ωB97X-D3(BJ) run on gaseous CdMe⁻, singlet, anion of: methylcadmium finished: d(Cd–C) = 2.348 Å